[LDA+U] CrGe2F6 (P-1): maximum spin magnetic moment on a single atom = 3.816 μB
[DFT-HSE06] (001) Rh3In surface (Pmmn), 9.5 Å film: work function φ = 4.55 eV
[PET-OMat-S (machine-learned potential)] CaIrZn2 (Cmcm): shear modulus (VRH average) = 24.73 GPa, VRH Young's modulus = 62.39 GPa, highest phonon frequency at q = 0 for the cell used in the calculation = 204.5 1/cm, VRH Poisson's ratio = 0.261, vL (polycrystal) = 3.144 km/s, polycrystalline transverse sound velocity = 1.787 km/s
[DFT-r2SCAN] Mg2GeO4 (magnesium orthogermanate) (Fddd), (001) surface, 13.5 Å film: ionization potential (IP) = 7.03 eV
[DFT-r2SCAN] (10-10) SrPb2Te3 surface (P-3m1), 11.9 Å film: surface energy γ = 0.48 J m⁻²
[DFT-HSE06] Hf2Zr2C3 (P-1), neutral C vacancy (V_{C}) (next to 4 Hf and 2 Zr), 28-atom cell, from the pure elements (remark: doubtful: it includes the strain energy of another functional's geometry): energy of formation = 1.99 eV
[DFT-HSE06] HfZr5N6 (P-6m2), neutral Zr vacancy (V_{Zr}) (site 3 of 3), 48-atom cell: DOS within ~0.4 eV of EF = 0.210 states/eV per atom
[HSE03] ScAgZn2 (F-43m), (110) surface, 6.8 Å film: DOS within ~0.2 eV of EF = 0.461 states/eV per atom